Crystal	System	Functional	Computed thin-slab bandgap (before the etch step, surface states included) [eV]	pre-reaction highest occupied energy level of the slab with respect to vacuum [eV]	LUMO level of the slab before the etch step (E_vac = 0) [eV]	Computed electronic gap of the thin product slab (surface states included, no gas-phase products present) [eV]	top of the slab's occupied states relative to vacuum at the end of the step, with any evolved gas removed [eV]	Vacuum-aligned lowest unoccupied level of the product slab, free of gaseous products [eV]
(0001)-oriented α-quartz (SiO₂) with 9.7 × 10¹⁴ geminal surface hydroxyls per cm²	etch step (*O)2Si(OH)2 + H2O(g) + NH3(g) → (*O)Si(OH)3 + *OH + NH3(g) (H2O breaking the Si-O back bond, with NH3 as the proton's relay), in-plane cell area of 1.44 nm²	HSE06-D3(BJ)//r2SCAN+rVV10	7.64	-9.30	-1.66	7.53	-9.03	-1.50